{"formula": "CeRhPb", "sg": "P-62m", "case": "(10-10) surface, 6.5 Å film", "xc": "PBEsol", "avg. NN distance rNN [angstrom]": 2.734, "film thickness (nucleus to nucleus) [angstrom]": 5.113, "minimum distance between any two atoms [angstrom]": 2.567}
{"formula": "MnAlGe", "sg": "Pnma", "case": "(100) surface, 6.2 Å film", "xc": "r2SCAN", "remark": "doubtful: a missing or small moment may come from starting with too little spin, or none", "avg. NN distance rNN [angstrom]": 2.451, "film thickness (nucleus to nucleus) [angstrom]": 4.748, "minimum distance between any two atoms [angstrom]": 2.396}
{"formula": "Cu2NiTi", "case": "thin film exposing the (001) face, about 10 Å thick ({001} on the underlying tetragonal axes), with Ag for the outermost Cu", "xc": "PBEsol", "avg. NN distance rNN [angstrom]": 2.565, "geometric thickness (center to center of the outermost atoms) [angstrom]": 9.999, "nearest-neighbor distance between a substituted site and the rest of the film [angstrom]": 2.835}
{"formula": "FePt4Zn", "sg": "P4/mmm", "case": "(110) surface, 5.8 Å film", "xc": "PBEsol", "avg. NN distance rNN [angstrom]": 2.601, "film thickness (nucleus to nucleus) [angstrom]": 4.205, "minimum distance between any two atoms [angstrom]": 2.568}
{"formula": "(11-20) Ga2SrYZn2 surface", "sg": "P-3m1", "case": "4.4 Å film", "xc": "r2SCAN", "avg. NN distance rNN [angstrom]": 2.727, "film thickness (nucleus to nucleus) [angstrom]": 3.176, "minimum distance between any two atoms [angstrom]": 2.505}
{"formula": "(010) HfMg3N6Ti2 surface", "sg": "C2/m", "case": "9.2 Å film", "xc": "HSE06", "avg. NN distance rNN [angstrom]": 1.999, "film thickness (nucleus to nucleus) [angstrom]": 7.688, "minimum distance between any two atoms [angstrom]": 1.931}
{"formula": "(11-20) ordered ZnS0.25Se0.5Te0.25 surface", "sg": "R3m", "case": "6.0 Å film", "xc": "HSE06", "avg. NN distance rNN [angstrom]": 2.396, "film thickness (nucleus to nucleus) [angstrom]": 4.800, "minimum distance between any two atoms [angstrom]": 2.272}
{"formula": "(100) Cu2Pd5Sb surface", "sg": "I4/mmm", "case": "6.1 Å film", "xc": "r2SCAN", "avg. NN distance rNN [angstrom]": 2.598, "film thickness (nucleus to nucleus) [angstrom]": 4.125, "minimum distance between any two atoms [angstrom]": 2.515}
{"formula": "BeCdO2", "sg": "I-42d", "case": "(110) surface, 6.5 Å film", "xc": "HSE06", "avg. NN distance rNN [angstrom]": 1.718, "film thickness (nucleus to nucleus) [angstrom]": 5.394, "minimum distance between any two atoms [angstrom]": 1.532}
{"formula": "(010) ordered Cd0.8Hg0.2Se0.2Te0.8 surface", "sg": "Cm", "case": "6.8 Å film", "xc": "HSE06", "avg. NN distance rNN [angstrom]": 2.734, "film thickness (nucleus to nucleus) [angstrom]": 5.024, "minimum distance between any two atoms [angstrom]": 2.589}
{"formula": "(001) α-gallium(II) bromide surface", "case": "5.0 Å film", "xc": "r2SCAN", "avg. NN distance rNN [angstrom]": 2.443, "film thickness (nucleus to nucleus) [angstrom]": 3.821, "minimum distance between any two atoms [angstrom]": 2.340}
{"formula": "(001) AlTa3 surface", "sg": "Cmcm", "case": "4.7 Å film", "xc": "r2SCAN", "avg. NN distance rNN [angstrom]": 2.725, "film thickness (nucleus to nucleus) [angstrom]": 2.944, "minimum distance between any two atoms [angstrom]": 2.690}
{"formula": "(100) In3Sn surface", "sg": "I4/mmm", "case": "9.4 Å film", "xc": "r2SCAN", "avg. NN distance rNN [angstrom]": 3.261, "film thickness (nucleus to nucleus) [angstrom]": 7.090, "minimum distance between any two atoms [angstrom]": 3.239}
{"formula": "(110) CaGa2Mg surface", "sg": "Fm-3m", "case": "12.2 Å film", "xc": "r2SCAN", "avg. NN distance rNN [angstrom]": 2.915, "film thickness (nucleus to nucleus) [angstrom]": 10.62, "minimum distance between any two atoms [angstrom]": 2.836}
{"formula": "(100) F7RbTl2 surface", "sg": "Cmmm", "case": "6.9 Å film", "xc": "HSE06", "avg. NN distance rNN [angstrom]": 2.219, "film thickness (nucleus to nucleus) [angstrom]": 6.211, "minimum distance between any two atoms [angstrom]": 2.056}
{"formula": "(10-11) HfSn4Ti6 surface", "sg": "R-3m", "case": "9.5 Å film", "xc": "r2SCAN", "avg. NN distance rNN [angstrom]": 2.767, "film thickness (nucleus to nucleus) [angstrom]": 7.978, "minimum distance between any two atoms [angstrom]": 2.703}
{"formula": "(001) In2LaPd surface", "sg": "Cmcm", "case": "11.2 Å film", "xc": "r2SCAN", "avg. NN distance rNN [angstrom]": 2.881, "film thickness (nucleus to nucleus) [angstrom]": 10.22, "minimum distance between any two atoms [angstrom]": 2.756}
{"formula": "IrO4Ti", "case": "thin film exposing the (110) face, about 9 Å thick ({100} on the underlying tetragonal axes), with Se for the outermost O", "xc": "PBEsol", "avg. NN distance rNN [angstrom]": 1.965, "geometric thickness (center to center of the outermost atoms) [angstrom]": 10.69, "nearest-neighbor distance between a substituted site and the rest of the film [angstrom]": 2.339}
{"formula": "GdInPt2", "case": "thin film exposing the (10-10) face, about 8 Å thick, with Y for the outermost Gd", "xc": "PBEsol", "avg. NN distance rNN [angstrom]": 2.704, "geometric thickness (center to center of the outermost atoms) [angstrom]": 6.195, "nearest-neighbor distance between a substituted site and the rest of the film [angstrom]": 2.759}
{"formula": "(11-20) CdS2TeZn2 surface", "sg": "P3m1", "case": "4.1 Å film", "xc": "HSE06", "avg. NN distance rNN [angstrom]": 2.353, "film thickness (nucleus to nucleus) [angstrom]": 2.833, "minimum distance between any two atoms [angstrom]": 2.260}
{"formula": "anti-CdCl2-type Cs2O", "sg": "R-3m", "case": "(11-20) surface, 6.2 Å film", "xc": "r2SCAN", "avg. NN distance rNN [angstrom]": 2.659, "film thickness (nucleus to nucleus) [angstrom]": 4.408, "minimum distance between any two atoms [angstrom]": 2.578}
{"formula": "(010) ordered GeS0.5Te0.5 surface", "sg": "P21/m", "case": "4.0 Å film", "xc": "HSE06", "avg. NN distance rNN [angstrom]": 2.504, "film thickness (nucleus to nucleus) [angstrom]": 2.025, "minimum distance between any two atoms [angstrom]": 2.382}
{"formula": "dipotassium peroxide (KO)", "sg": "Cmce", "case": "(110)-oriented surface, 4.8 Å film", "xc": "HSE06", "avg. NN distance rNN [angstrom]": 2.018, "film thickness (nucleus to nucleus) [angstrom]": 3.155, "minimum distance between any two atoms [angstrom]": 1.487}
{"formula": "(010) ordered ZnSe0.2Te0.8 surface", "sg": "Cm", "case": "6.4 Å film", "xc": "r2SCAN", "avg. NN distance rNN [angstrom]": 2.526, "film thickness (nucleus to nucleus) [angstrom]": 4.691, "minimum distance between any two atoms [angstrom]": 2.391}
{"formula": "Mn6Co5Ni", "sg": "Immm", "case": "(001) surface, 18.0 Å film", "xc": "r2SCAN", "avg. NN distance rNN [angstrom]": 2.460, "film thickness (nucleus to nucleus) [angstrom]": 16.30, "minimum distance between any two atoms [angstrom]": 2.448}
{"formula": "WPt4Cu3", "sg": "I4/mmm", "case": "(100) surface, 7.8 Å film", "xc": "r2SCAN", "avg. NN distance rNN [angstrom]": 2.595, "film thickness (nucleus to nucleus) [angstrom]": 6.052, "minimum distance between any two atoms [angstrom]": 2.541}
{"formula": "(100) Al2Au2Sr surface", "sg": "I4/mmm", "case": "6.5 Å film", "xc": "r2SCAN", "avg. NN distance rNN [angstrom]": 2.696, "film thickness (nucleus to nucleus) [angstrom]": 4.190, "minimum distance between any two atoms [angstrom]": 2.528}
{"formula": "(010) Cu3O4Ti surface", "sg": "Cm", "case": "7.3 Å film", "xc": "r2SCAN", "avg. NN distance rNN [angstrom]": 1.813, "film thickness (nucleus to nucleus) [angstrom]": 7.235, "minimum distance between any two atoms [angstrom]": 1.752}
{"formula": "(001) NpSi surface", "sg": "Cmcm", "case": "13.6 Å film", "xc": "r2SCAN", "avg. NN distance rNN [angstrom]": 2.365, "film thickness (nucleus to nucleus) [angstrom]": 12.43, "minimum distance between any two atoms [angstrom]": 2.290}
{"formula": "(10-10) Co2Fe7 surface", "sg": "P-3m1", "case": "10.3 Å film", "xc": "PBEsol", "avg. NN distance rNN [angstrom]": 2.365, "film thickness (nucleus to nucleus) [angstrom]": 9.069, "minimum distance between any two atoms [angstrom]": 2.257}
{"formula": "CGaMo2", "case": "thin film exposing the (10-10) face, about 8 Å thick, with In for the outermost Ga", "xc": "PBEsol", "avg. NN distance rNN [angstrom]": 2.246, "geometric thickness (center to center of the outermost atoms) [angstrom]": 7.661, "nearest-neighbor distance between a substituted site and the rest of the film [angstrom]": 2.967}
{"formula": "Br2S2Zr", "sg": "P-1", "case": "2D form, 2 layers", "xc": "r²SCAN+D3(BJ)", "avg. NN distance rNN [angstrom]": 2.428, "geometric thickness (center to center of the outermost atoms) [angstrom]": 10.46, "average interlayer spacing [angstrom]": 6.497}